Relaxed structures from a DFT study of the reaction O-H* + O-SiH3* → (O)2SiH2* + H2 (later ligand exchange; following O-H* + SiH3(NiPr2) → O-SiH3* + HNiPr2; the grafted Si is bonded to two O of the surface) on hydroxylated monoclinic HfO2(-111), with 2.3 terminal OH and 2.3 bridging OH per nm²

They can include metastable forms, forms that only their symmetry keeps from distorting, and reference structures, such as a clean host or a free molecule. Many lattices were held, and may come from another functional. Learned potentials proposed many of the starting structures, and made any amorphous part.

A slab (14 H, 36 Hf, 78 O and 1 Si atoms), relaxed in r2SCAN+rVV10 with the first 45 atoms held:
129
Lattice="11.8704 0 0 -4.9449 11.0328 0 0 0 25" pbc="T T F"
H 5.751 0.775 6.004
H 0.148 4.439 6
H 6.411 8.122 6.001
O 6.536 0.742 6.556
O 0.933 4.409 6.553
O 7.196 8.091 6.554
H 7.313 2.317 6.789
H 1.708 5.995 6.787
H -3.897 9.674 6.787
O 7.827 3.063 7.194
O 2.221 6.74 7.193
O -3.384 10.418 7.194
O 10.59 0.437 7.717
O 4.985 4.115 7.717
O -0.62 7.793 7.717
O 4.18 0.523 7.891
O -1.425 4.201 7.891
O 4.84 7.878 7.891
O 1.743 1.992 8.309
Hf 9.5 2.307 8.263
O 8.008 5.67 8.308
Hf 3.895 5.984 8.263
O 2.403 9.348 8.307
Hf -1.71 9.662 8.263
Hf 6.26 0.164 8.485
O 8.253 0.694 8.528
Hf 3.756 2.563 8.468
Hf 0.655 3.841 8.484
O 2.648 4.372 8.528
Hf -1.849 6.241 8.467
Hf 6.92 7.519 8.484
O -2.957 8.05 8.527
Hf 4.416 9.918 8.467
Hf 0.508 0.409 8.787
Hf 6.774 4.087 8.787
Hf 1.168 7.764 8.787
O 5.817 2.115 9.188
O 0.213 5.793 9.187
O 6.478 9.47 9.187
O -0.555 2.245 9.378
O 5.71 5.923 9.378
O 0.105 9.6 9.378
O 8.502 3.201 9.729
O 2.897 6.879 9.728
O -2.708 10.556 9.728
O 3.707 2.777 10.434
O -1.903 6.464 10.436
O 4.365 10.133 10.435
O 6.618 0.149 10.788
O 1.009 3.835 10.777
O 7.277 7.51 10.787
O 0.205 0.298 10.944
O 6.475 3.978 10.939
O 0.865 7.656 10.938
Hf 5.496 1.978 11.293
Hf -0.117 5.661 11.292
Hf 6.15 9.337 11.301
Hf -0.264 2.285 11.538
Hf 5.999 5.963 11.537
Hf 0.392 9.639 11.547
O 4.223 0.416 11.596
O -1.388 4.093 11.582
O 4.881 7.765 11.589
O 9.634 1.677 11.706
Hf 8.514 3.491 11.748
O 4.025 5.364 11.686
O -1.586 9.042 11.69
Hf 2.904 7.174 11.75
Hf -2.699 10.853 11.751
Hf 8.367 0.106 11.998
Hf 2.756 3.803 11.978
Hf -2.853 7.478 11.999
O 1.776 1.808 12.337
O 8.038 5.478 12.346
O 2.424 9.149 12.356
O 7.239 1.948 12.508
O 1.627 5.63 12.502
O -3.973 9.305 12.515
O 4.555 3.007 12.842
O -1.072 6.672 12.852
O 5.178 10.289 12.865
O -0.25 2.624 13.55
O 6.017 6.272 13.568
O 0.392 9.926 13.574
O 8.796 3.544 13.91
O 3.207 7.193 13.912
O -2.38 10.905 13.911
O 2.445 3.677 14.077
O -3.199 7.34 14.118
O 3.086 11.017 14.097
Hf 1.475 1.71 14.48
Hf 7.756 5.368 14.483
Hf 2.126 9.043 14.506
O 0.209 0.146 14.758
O 5.597 1.405 14.752
Hf 7.593 1.936 14.793
Hf 4.495 3.213 14.805
O 0 5.083 14.768
Hf 1.987 5.612 14.807
Hf -1.113 6.893 14.817
Hf -3.585 9.338 14.795
Hf 5.148 10.579 14.848
O 6.301 8.748 14.899
Hf -1.254 3.482 15.03
O 6.514 3.782 15.021
Hf 4.997 7.162 15.027
O 0.909 7.454 14.992
Hf -0.596 10.832 15.052
O -1.529 8.903 15.332
O 9.665 1.591 15.374
O 4.07 5.26 15.43
O 3.266 1.679 15.565
O -2.343 5.328 15.571
O 3.906 8.995 15.556
O 0.414 2.696 16.087
O 6.637 6.309 16.122
O 1.084 10.074 16.099
H 0.934 3.44 16.498
H 1.604 10.823 16.499
O 7.326 1.346 16.728
O 1.71 4.992 16.729
H 6.407 5.606 16.741
O -3.701 9.615 16.786
H 5.759 10.572 17.02
H 8.127 1.288 17.257
H 2.502 4.95 17.271
Si 6.915 9.901 17.747
H 6.307 8.666 18.301
H -4.631 10.85 18.836

A slab (14 H, 36 Hf, 78 O and 1 Si atoms), relaxed in r2SCAN+rVV10 with the first 45 atoms held:
129
Lattice="11.8704 0 0 -4.9449 11.0328 0 0 0 25" pbc="T T F"
H 5.751 0.775 6.004
H 0.148 4.439 6
H 6.411 8.122 6.001
O 6.536 0.742 6.556
O 0.933 4.409 6.553
O 7.196 8.091 6.554
H 7.313 2.317 6.789
H 1.708 5.995 6.787
H -3.897 9.674 6.787
O 7.827 3.063 7.194
O 2.221 6.74 7.193
O -3.384 10.418 7.194
O 10.59 0.437 7.717
O 4.985 4.115 7.717
O -0.62 7.793 7.717
O 4.18 0.523 7.891
O -1.425 4.201 7.891
O 4.84 7.878 7.891
O 1.743 1.992 8.309
Hf 9.5 2.307 8.263
O 8.008 5.67 8.308
Hf 3.895 5.984 8.263
O 2.403 9.348 8.307
Hf -1.71 9.662 8.263
Hf 6.26 0.164 8.485
O 8.253 0.694 8.528
Hf 3.756 2.563 8.468
Hf 0.655 3.841 8.484
O 2.648 4.372 8.528
Hf -1.849 6.241 8.467
Hf 6.92 7.519 8.484
O -2.957 8.05 8.527
Hf 4.416 9.918 8.467
Hf 0.508 0.409 8.787
Hf 6.774 4.087 8.787
Hf 1.168 7.764 8.787
O 5.817 2.116 9.188
O 0.213 5.793 9.187
O 6.478 9.47 9.187
O -0.556 2.245 9.378
O 5.71 5.923 9.378
O 0.104 9.6 9.378
O 8.502 3.201 9.728
O 2.897 6.879 9.728
O -2.708 10.556 9.728
O 3.699 2.757 10.429
O -1.917 6.444 10.442
O 4.355 10.108 10.436
O 6.599 0.136 10.782
O 1.002 3.823 10.778
O 7.289 7.507 10.809
O 0.204 0.284 10.943
O 6.489 3.994 10.944
O 0.866 7.659 10.936
Hf 5.491 1.977 11.287
Hf -0.131 5.664 11.308
Hf 6.159 9.326 11.297
Hf -0.27 2.273 11.531
Hf 6.007 5.972 11.543
O 4.228 0.414 11.65
O -1.38 4.073 11.616
O 4.881 7.775 11.609
O -1.602 9.036 11.648
Hf 0.372 9.626 11.564
O 9.616 1.672 11.653
O 4.025 5.375 11.667
Hf 2.9 7.179 11.748
Hf 8.514 3.493 11.754
Hf -2.706 10.841 11.751
Hf 8.353 0.116 11.969
Hf 2.753 3.808 11.954
Hf -2.803 7.459 12.052
O 1.771 1.798 12.337
O 8.055 5.487 12.413
O 2.383 9.161 12.376
O 7.225 1.939 12.482
O 1.639 5.631 12.49
O -3.982 9.294 12.552
O 4.559 3.043 12.814
O 5.191 10.353 12.846
O -1.051 6.64 12.855
O -0.298 2.462 13.566
O 6.004 6.256 13.573
O 0.243 9.778 13.633
O 8.791 3.443 13.884
O 3.209 7.204 13.902
O -2.396 10.881 13.893
O 2.427 3.669 14.04
O 3.058 11.017 14.071
O -3.005 7.435 14.22
Hf 1.468 1.691 14.486
Hf 7.725 5.342 14.527
Hf 2.07 9.018 14.502
O 5.588 1.461 14.686
O 0.014 4.949 14.735
Hf 7.582 1.926 14.785
Hf 4.487 3.276 14.771
Hf 2.005 5.592 14.777
O 6.227 8.782 14.773
Hf -3.695 9.357 14.826
Hf 5.095 10.564 14.808
O 0.211 0.112 15.014
Hf -1.283 3.36 15.048
O 6.512 3.797 14.993
Hf -1.067 6.647 14.958
Hf 4.994 7.161 15.032
O 0.913 7.39 14.951
Hf -0.614 10.981 15.029
O 9.63 1.528 15.445
O 4.063 5.271 15.389
O 3.267 1.761 15.525
O 9.497 5.122 15.553
O 3.882 9.015 15.564
O 1.044 10.107 16.036
O 0.431 2.668 16.089
O 6.696 6.417 16.076
O -1.977 9.845 16.167
H 7.25 7.205 16.386
H 0.939 3.437 16.475
H 7.914 8.47 16.493
H 1.557 10.812 16.514
O 7.246 1.361 16.712
O 1.716 4.951 16.685
O -1.259 7.436 16.772
H 7.999 1.347 17.31
H 2.468 4.942 17.283
Si -1.627 8.838 17.466
H -0.469 9.441 18.167
H -2.753 8.776 18.416

A slab (14 H, 36 Hf, 78 O and 1 Si atoms), relaxed in r2SCAN+rVV10 with the first 45 atoms held:
129
Lattice="11.8704 0 0 -4.9449 11.0328 0 0 0 25" pbc="T T F"
H 5.751 0.775 6.004
H 0.148 4.439 6
H 6.411 8.122 6.001
O 6.536 0.742 6.556
O 0.933 4.409 6.553
O 7.196 8.091 6.554
H 7.313 2.317 6.789
H 1.708 5.995 6.787
H -3.897 9.674 6.787
O 7.827 3.063 7.194
O 2.221 6.74 7.193
O -3.384 10.418 7.194
O 10.59 0.437 7.717
O 4.985 4.115 7.717
O -0.62 7.793 7.717
O 4.18 0.523 7.891
O -1.425 4.201 7.891
O 4.84 7.878 7.891
O 1.743 1.992 8.309
Hf 9.5 2.307 8.263
O 8.008 5.67 8.308
Hf 3.895 5.984 8.263
O 2.403 9.348 8.307
Hf -1.71 9.662 8.263
Hf 6.26 0.164 8.485
O 8.253 0.694 8.528
Hf 3.756 2.563 8.468
Hf 0.655 3.841 8.484
O 2.648 4.372 8.528
Hf -1.849 6.241 8.467
Hf 6.92 7.519 8.484
O -2.957 8.05 8.527
Hf 4.416 9.918 8.467
Hf 0.508 0.409 8.787
Hf 6.774 4.087 8.787
Hf 1.168 7.764 8.787
O 5.817 2.116 9.188
O 0.213 5.793 9.187
O 6.478 9.47 9.187
O -0.556 2.245 9.378
O 5.71 5.923 9.378
O 0.104 9.6 9.378
O 8.502 3.201 9.728
O 2.897 6.879 9.728
O -2.708 10.556 9.728
O 3.698 2.755 10.426
O -1.916 6.448 10.445
O 4.36 10.113 10.436
O 6.598 0.132 10.782
O 1 3.824 10.775
O 7.297 7.527 10.818
O 0.206 0.278 10.944
O 6.49 3.996 10.946
O 0.861 7.656 10.938
Hf 5.496 1.979 11.285
Hf -0.126 5.66 11.308
Hf 6.147 9.329 11.293
Hf -0.277 2.273 11.531
Hf 6.015 5.975 11.543
O 4.227 0.412 11.64
O -1.38 4.075 11.612
O 4.877 7.777 11.58
Hf 0.37 9.618 11.564
O 9.616 1.669 11.651
O 4.03 5.373 11.673
O -1.615 9.034 11.659
Hf -2.695 10.856 11.734
Hf 8.511 3.508 11.776
Hf 2.906 7.177 11.757
Hf 2.754 3.808 11.95
Hf 8.353 0.118 11.968
Hf -2.8 7.429 12.062
O 1.77 1.8 12.327
O 8.05 5.5 12.428
O 2.381 9.16 12.372
O 7.223 1.934 12.479
O 1.638 5.626 12.489
O -3.985 9.305 12.591
O 4.55 3.033 12.809
O -1.057 6.629 12.865
O 5.193 10.337 12.856
O -0.303 2.457 13.563
O 6.003 6.31 13.55
O 0.238 9.767 13.631
O 8.808 3.402 13.879
O 3.202 7.208 13.907
O -2.397 10.889 13.877
O 2.416 3.658 14.034
O 3.059 11.009 14.067
O -2.991 7.468 14.267
Hf 1.465 1.713 14.484
Hf 2.089 9.002 14.5
Hf 7.648 5.398 14.632
O 5.58 1.432 14.655
O 0.01 4.941 14.727
Hf -3.689 9.395 14.702
Hf 7.581 1.919 14.771
Hf 4.48 3.261 14.766
Hf 2.008 5.595 14.767
O 6.269 8.818 14.85
Hf 5.089 10.569 14.82
O 0.222 0.129 15.014
Hf -1.301 3.358 15.044
O 6.5 3.759 14.969
Hf -1.067 6.629 14.966
O 0.904 7.39 14.961
Hf -0.604 10.968 15.023
Hf 5.048 7.129 15.085
O 4.043 5.244 15.36
O 9.626 1.516 15.467
O 3.267 1.74 15.531
O 9.492 5.116 15.555
O 3.891 9.024 15.573
O 6.625 6.362 16.026
O 1.036 10.1 16.035
O 0.432 2.671 16.087
O -2.037 9.77 16.131
H 0.933 3.449 16.467
H 1.552 10.82 16.497
O 7.222 1.341 16.699
O 1.708 4.959 16.679
H 7.551 8.003 16.672
O -1.24 7.41 16.806
H 7.809 8.654 16.978
H 7.976 1.328 17.296
H 2.465 4.941 17.272
Si -1.546 8.84 17.45
H -0.385 9.504 18.072
H -2.641 8.817 18.445

A slab (12 H, 36 Hf, 78 O and 1 Si atoms), relaxed in r2SCAN+rVV10 with the first 45 atoms held:
127
Lattice="11.8704 0 0 -4.9449 11.0328 0 0 0 25" pbc="T T F"
H 5.751 0.775 6.004
H 0.148 4.439 6
H 6.411 8.122 6.001
O 6.536 0.742 6.556
O 0.933 4.409 6.553
O 7.196 8.091 6.554
H 7.313 2.317 6.789
H 1.708 5.995 6.787
H -3.897 9.674 6.787
O 7.827 3.063 7.194
O 2.221 6.74 7.193
O -3.384 10.418 7.194
O 10.59 0.437 7.717
O 4.985 4.115 7.717
O -0.62 7.793 7.717
O 4.18 0.523 7.891
O -1.425 4.201 7.891
O 4.84 7.878 7.891
O 1.743 1.992 8.309
Hf 9.5 2.307 8.263
O 8.008 5.67 8.308
Hf 3.895 5.984 8.263
O 2.403 9.348 8.307
Hf -1.71 9.662 8.263
Hf 6.26 0.164 8.485
O 8.253 0.694 8.528
Hf 3.756 2.563 8.468
Hf 0.655 3.841 8.484
O 2.648 4.372 8.528
Hf -1.849 6.241 8.467
Hf 6.92 7.519 8.484
O -2.957 8.05 8.527
Hf 4.416 9.918 8.467
Hf 0.508 0.409 8.787
Hf 6.774 4.087 8.787
Hf 1.168 7.764 8.787
O 5.817 2.116 9.188
O 0.213 5.793 9.187
O 6.478 9.47 9.187
O -0.556 2.245 9.378
O 5.71 5.923 9.378
O 0.104 9.6 9.378
O 8.502 3.201 9.728
O 2.897 6.879 9.728
O -2.708 10.556 9.728
O 3.714 2.779 10.44
O -1.9 6.456 10.423
O 4.353 10.133 10.432
O 6.619 0.174 10.799
O 1.021 3.805 10.794
O 7.27 7.523 10.772
O 0.21 0.304 10.949
O 6.471 3.975 10.946
O 0.859 7.654 10.938
Hf 5.498 1.987 11.293
Hf -0.096 5.638 11.27
Hf 6.141 9.337 11.271
O -1.379 4.083 11.544
Hf 5.986 5.969 11.534
O 4.221 0.418 11.569
Hf -0.283 2.277 11.601
O 4.871 7.766 11.576
Hf 0.399 9.643 11.554
O 9.611 1.676 11.701
Hf 8.526 3.513 11.731
O 4.026 5.348 11.715
O -1.576 9.043 11.711
Hf 2.891 7.186 11.774
Hf -2.684 10.861 11.764
Hf 8.345 0.101 12.01
Hf 2.755 3.786 11.99
Hf -2.846 7.481 11.954
O 8.033 5.51 12.314
O 1.777 1.782 12.389
O 2.396 9.156 12.36
O 1.621 5.619 12.499
O -3.987 9.32 12.497
O 7.242 1.974 12.567
O -1.069 6.632 12.798
O 5.17 10.297 12.831
O 4.542 2.923 12.875
O -0.279 2.581 13.617
O 6.016 6.299 13.561
O 0.368 10.021 13.58
O 8.886 3.612 13.83
O 3.209 7.162 13.914
O -2.369 10.838 13.998
O 2.442 3.68 14.081
O -3.124 7.4 14.066
O 3.043 11.023 14.107
Hf 7.769 5.418 14.447
Hf 1.454 1.701 14.522
Hf 2.053 9.108 14.616
Hf 7.714 2.06 14.731
Hf -1.057 6.793 14.745
Hf -3.699 9.337 14.708
Hf 4.512 3.269 14.821
O 6.518 3.864 14.809
O -0.028 5.018 14.787
Hf 1.98 5.589 14.799
O 6.268 8.732 14.793
Hf 5.108 10.521 14.782
O 0.205 0.102 14.911
O 0.898 7.407 14.938
Hf 4.967 7.137 15.031
O 5.755 1.532 15.112
O 9.709 1.45 15.164
Hf -1.363 3.443 15.197
Hf -0.432 10.949 15.152
O 4.075 5.253 15.441
O 3.295 1.73 15.543
O -2.349 5.423 15.574
O -1.444 8.799 15.582
O 3.918 8.971 15.577
O 0.406 2.682 16.137
O 6.697 6.362 16.103
O 1.04 10.006 16.058
O 8.62 3.068 16.435
H 0.921 3.432 16.535
H 7.203 7.04 16.577
O 1.709 5.02 16.735
O -3.624 9.085 16.776
H 8.196 3.828 16.851
Si -2.049 9.114 17.092
H 2.498 4.992 17.285
H -1.541 10.522 17.33
H -1.565 8.21 18.152

A slab (12 H, 36 Hf, 78 O and 1 Si atoms), relaxed in r2SCAN+rVV10 with the first 45 atoms held:
127
Lattice="11.8704 0 0 -4.9449 11.0328 0 0 0 25" pbc="T T F"
H 5.751 0.775 6.004
H 0.148 4.439 6
H 6.411 8.122 6.001
O 6.536 0.742 6.556
O 0.933 4.409 6.553
O 7.196 8.091 6.554
H 7.313 2.317 6.789
H 1.708 5.995 6.787
H -3.897 9.674 6.787
O 7.827 3.063 7.194
O 2.221 6.74 7.193
O -3.384 10.418 7.194
O 10.59 0.437 7.717
O 4.985 4.115 7.717
O -0.62 7.793 7.717
O 4.18 0.523 7.891
O -1.425 4.201 7.891
O 4.84 7.878 7.891
O 1.743 1.992 8.309
Hf 9.5 2.307 8.263
O 8.008 5.67 8.308
Hf 3.895 5.984 8.263
O 2.403 9.348 8.307
Hf -1.71 9.662 8.263
Hf 6.26 0.164 8.485
O 8.253 0.694 8.528
Hf 3.756 2.563 8.468
Hf 0.655 3.841 8.484
O 2.648 4.372 8.528
Hf -1.849 6.241 8.467
Hf 6.92 7.519 8.484
O -2.957 8.05 8.527
Hf 4.416 9.918 8.467
Hf 0.508 0.409 8.787
Hf 6.774 4.087 8.787
Hf 1.168 7.764 8.787
O 5.817 2.116 9.188
O 0.213 5.793 9.187
O 6.478 9.47 9.187
O -0.556 2.245 9.378
O 5.71 5.923 9.378
O 0.104 9.6 9.378
O 8.502 3.201 9.728
O 2.897 6.879 9.728
O -2.708 10.556 9.728
O 3.695 2.745 10.434
O -1.903 6.451 10.434
O 4.355 10.13 10.429
O 6.599 0.144 10.787
O 1.012 3.814 10.779
O 7.278 7.516 10.782
O 0.207 0.294 10.938
O 6.477 3.983 10.94
O 0.866 7.655 10.939
Hf 5.495 1.979 11.291
Hf -0.106 5.648 11.28
Hf 6.14 9.335 11.285
Hf -0.272 2.271 11.54
Hf 6.005 5.963 11.54
O -1.378 4.089 11.591
O 4.88 7.769 11.577
Hf 0.386 9.624 11.568
O 4.23 0.407 11.662
O 9.625 1.686 11.687
O 4.023 5.361 11.674
O -1.594 9.029 11.674
Hf 8.512 3.524 11.767
Hf 2.911 7.177 11.758
Hf -2.691 10.833 11.752
Hf 8.355 0.124 11.971
Hf 2.76 3.799 11.968
Hf -2.854 7.456 11.998
O 1.785 1.764 12.368
O 8.038 5.505 12.366
O 2.411 9.158 12.363
O 7.238 1.957 12.493
O 1.635 5.625 12.491
O -3.99 9.31 12.509
O 4.557 3.024 12.821
O -1.051 6.662 12.827
O 5.17 10.33 12.836
O -0.264 2.561 13.556
O 5.99 6.278 13.553
O 0.323 9.808 13.625
O 8.817 3.513 13.91
O 3.203 7.199 13.916
O -2.378 10.801 14.004
O 2.428 3.658 14.052
O -3.102 7.414 14.132
O 3.066 11.022 14.072
Hf 1.472 1.694 14.496
Hf 2.131 9.008 14.512
Hf 7.671 5.438 14.612
O 5.605 1.404 14.672
O 0.014 5.029 14.701
O 0.168 0.149 14.833
Hf 7.609 1.956 14.766
Hf 4.493 3.246 14.78
Hf 2.015 5.598 14.779
Hf -1.059 6.778 14.788
O 6.222 8.806 14.79
Hf -3.754 9.334 14.751
Hf 5.081 10.59 14.799
Hf -1.269 3.45 15.024
O 6.506 3.761 14.966
O 0.922 7.407 15.02
Hf 5.061 7.109 15.109
Hf -0.528 10.923 15.07
O 9.645 1.573 15.411
O 4.044 5.228 15.39
O 3.287 1.711 15.534
O -2.31 5.309 15.571
O 3.9 9.028 15.59
O -1.376 8.752 15.695
O 6.652 6.369 16.017
O 0.427 2.694 16.079
O 1.125 10.099 16.09
H 0.939 3.458 16.473
H 1.652 10.845 16.495
O 7.272 1.371 16.698
O 1.689 4.982 16.701
O -3.553 9.462 16.78
Si -2.004 9.28 17.125
H -1.337 10.65 17.218
H 8.038 1.364 17.279
H 2.461 4.939 17.273
H -1.649 8.483 18.311

A slab (12 H, 36 Hf, 78 O and 1 Si atoms), relaxed in r2SCAN+rVV10 with the first 45 atoms held:
127
Lattice="11.8704 0 0 -4.9449 11.0328 0 0 0 25" pbc="T T F"
H 5.751 0.775 6.004
H 0.148 4.439 6
H 6.411 8.122 6.001
O 6.536 0.742 6.556
O 0.933 4.409 6.553
O 7.196 8.091 6.554
H 7.313 2.317 6.789
H 1.708 5.995 6.787
H -3.897 9.674 6.787
O 7.827 3.063 7.194
O 2.221 6.74 7.193
O -3.384 10.418 7.194
O 10.59 0.437 7.717
O 4.985 4.115 7.717
O -0.62 7.793 7.717
O 4.18 0.523 7.891
O -1.425 4.201 7.891
O 4.84 7.878 7.891
O 1.743 1.992 8.309
Hf 9.5 2.307 8.263
O 8.008 5.67 8.308
Hf 3.895 5.984 8.263
O 2.403 9.348 8.307
Hf -1.71 9.662 8.263
Hf 6.26 0.164 8.485
O 8.253 0.694 8.528
Hf 3.756 2.563 8.468
Hf 0.655 3.841 8.484
O 2.648 4.372 8.528
Hf -1.849 6.241 8.467
Hf 6.92 7.519 8.484
O -2.957 8.05 8.527
Hf 4.416 9.918 8.467
Hf 0.508 0.409 8.787
Hf 6.774 4.087 8.787
Hf 1.168 7.764 8.787
O 5.817 2.116 9.188
O 0.213 5.793 9.187
O 6.478 9.47 9.187
O -0.556 2.245 9.378
O 5.71 5.923 9.378
O 0.104 9.6 9.378
O 8.502 3.201 9.728
O 2.897 6.879 9.728
O -2.708 10.556 9.728
O 3.701 2.768 10.43
O -1.906 6.443 10.431
O 4.359 10.14 10.434
O 6.609 0.149 10.781
O 1.014 3.81 10.781
O 7.275 7.514 10.785
O 0.212 0.296 10.941
O 6.474 3.987 10.939
O 0.864 7.655 10.939
Hf 5.498 1.979 11.288
Hf -0.102 5.64 11.276
Hf 6.136 9.342 11.283
Hf 5.992 5.966 11.542
O 4.225 0.41 11.606
Hf -0.269 2.268 11.553
O -1.375 4.081 11.595
O 4.874 7.774 11.577
Hf 0.4 9.634 11.556
O 9.63 1.677 11.695
Hf 8.515 3.491 11.747
O 4.026 5.367 11.705
O -1.589 9.03 11.684
Hf 2.895 7.199 11.767
Hf -2.68 10.844 11.758
Hf 8.341 0.116 12.003
Hf 2.762 3.797 11.971
Hf -2.847 7.468 11.975
O 1.787 1.772 12.374
O 8.046 5.483 12.355
O 2.408 9.175 12.365
O 7.24 1.957 12.481
O 1.63 5.627 12.492
O -3.988 9.311 12.511
O 4.528 2.973 12.827
O -1.058 6.648 12.815
O 5.18 10.327 12.849
O -0.257 2.546 13.578
O 6.03 6.328 13.563
O 0.332 9.909 13.586
O 8.843 3.533 13.912
O 3.209 7.19 13.908
O -2.371 10.819 14.005
O 8.021 0.026 14.115
O 2.44 3.67 14.064
O -3.12 7.383 14.101
Hf 1.502 1.678 14.513
Hf 7.755 5.387 14.483
Hf 2.05 9.104 14.612
O 0.012 5.017 14.721
Hf -3.717 9.328 14.721
O 5.648 1.476 14.798
Hf 7.634 2.018 14.83
Hf 4.494 3.259 14.782
O 6.479 3.858 14.764
Hf 2.011 5.602 14.779
Hf -1.055 6.774 14.767
O 6.25 8.772 14.811
Hf 5.102 10.578 14.808
O 0.204 0.122 14.904
Hf 4.97 7.159 15.025
O 0.908 7.397 14.977
Hf -1.247 3.425 15.059
Hf -0.45 10.926 15.13
O 9.692 1.532 15.392
O 4.071 5.269 15.407
O 3.29 1.725 15.564
O -2.321 5.322 15.567
O -1.436 8.753 15.622
O 3.92 9.003 15.574
O 1.061 10.053 16.04
O 0.448 2.689 16.102
O 6.685 6.374 16.095
H 0.963 3.45 16.493
H 7.188 7.008 16.627
O 1.709 4.995 16.705
O 7.536 2.412 16.769
O -3.626 9.122 16.787
Si -2.052 9.124 17.111
H 2.485 4.963 17.273
H -1.527 10.531 17.312
H 8.131 1.984 17.389
H -1.598 8.248 18.207

A slab (12 H, 36 Hf, 78 O and 1 Si atoms), relaxed in r2SCAN+rVV10 with the first 45 atoms held:
127
Lattice="11.8704 0 0 -4.9449 11.0328 0 0 0 25" pbc="T T F"
H 5.751 0.775 6.004
H 0.148 4.439 6
H 6.411 8.122 6.001
O 6.536 0.742 6.556
O 0.933 4.409 6.553
O 7.196 8.091 6.554
H 7.313 2.317 6.789
H 1.708 5.995 6.787
H -3.897 9.674 6.787
O 7.827 3.063 7.194
O 2.221 6.74 7.193
O -3.384 10.418 7.194
O 10.59 0.437 7.717
O 4.985 4.115 7.717
O -0.62 7.793 7.717
O 4.18 0.523 7.891
O -1.425 4.201 7.891
O 4.84 7.878 7.891
O 1.743 1.992 8.309
Hf 9.5 2.307 8.263
O 8.008 5.67 8.308
Hf 3.895 5.984 8.263
O 2.403 9.348 8.307
Hf -1.71 9.662 8.263
Hf 6.26 0.164 8.485
O 8.253 0.694 8.528
Hf 3.756 2.563 8.468
Hf 0.655 3.841 8.484
O 2.648 4.372 8.528
Hf -1.849 6.241 8.467
Hf 6.92 7.519 8.484
O -2.957 8.05 8.527
Hf 4.416 9.918 8.467
Hf 0.508 0.409 8.787
Hf 6.774 4.087 8.787
Hf 1.168 7.764 8.787
O 5.817 2.116 9.188
O 0.213 5.793 9.187
O 6.478 9.47 9.187
O -0.556 2.245 9.378
O 5.71 5.923 9.378
O 0.104 9.6 9.378
O 8.502 3.201 9.728
O 2.897 6.879 9.728
O -2.708 10.556 9.728
O 3.696 2.765 10.432
O -1.891 6.467 10.441
O 4.362 10.138 10.42
O 6.598 0.16 10.771
O 1.028 3.841 10.79
O 7.285 7.5 10.803
O 0.204 0.293 10.942
O 6.482 3.998 10.949
O 0.856 7.646 10.944
Hf 5.497 1.986 11.276
Hf -0.101 5.647 11.281
Hf 6.144 9.331 11.275
Hf -0.255 2.281 11.545
O -1.382 4.088 11.516
O 4.878 7.765 11.54
Hf 0.379 9.638 11.548
O 4.218 0.41 11.62
Hf 5.982 5.971 11.602
O 9.649 1.689 11.724
O 4.007 5.364 11.697
Hf 2.91 7.192 11.731
O -1.589 9.017 11.708
Hf 8.527 3.52 11.761
Hf -2.696 10.851 11.777
Hf 8.356 0.136 11.946
Hf 2.753 3.781 12
Hf -2.846 7.452 12.003
O 2.405 9.184 12.309
O 1.771 1.772 12.366
O 8.037 5.499 12.386
O 7.245 1.97 12.477
O -4.001 9.297 12.508
O 1.637 5.645 12.561
O 4.546 2.994 12.807
O 5.154 10.291 12.823
O -1.074 6.549 12.87
O -0.226 2.741 13.537
O 6.005 6.298 13.637
O 0.342 9.887 13.59
O 3.287 7.283 13.826
O 8.828 3.557 13.91
O 8.015 0.023 14.029
O -2.36 10.746 14.012
O 2.412 3.669 14.089
O -3.102 7.411 14.147
Hf 2.134 9.085 14.447
Hf 7.731 5.375 14.516
Hf 1.423 1.769 14.601
O 0.154 0.122 14.741
O 5.636 1.387 14.671
Hf 2.114 5.704 14.73
Hf -3.81 9.325 14.696
Hf 7.632 1.978 14.754
Hf 4.507 3.192 14.758
Hf -1.027 6.795 14.82
O 0.934 7.477 14.795
Hf 5.078 10.616 14.775
O 6.174 8.765 14.89
O 6.53 3.776 14.983
Hf -1.157 3.441 15.129
O 0.167 5.132 15.138
Hf -0.536 10.924 15.069
O 4.125 5.141 15.162
Hf 4.862 7.15 15.2
O 9.646 1.585 15.375
O 3.304 1.679 15.541
O -2.313 5.327 15.573
O 3.868 9.124 15.575
O -1.272 8.716 15.743
O 0.369 2.573 16.04
O 1.134 10.095 16.083
O 6.655 6.357 16.152
O 3.024 6.742 16.44
H 1.668 10.848 16.47
O 7.302 1.363 16.683
H 7.159 6.958 16.717
O -3.566 9.238 16.74
H 2.59 7.501 16.848
Si -2.011 9.212 17.122
H -1.462 10.626 17.235
H 8.077 1.341 17.252
H -1.655 8.446 18.332
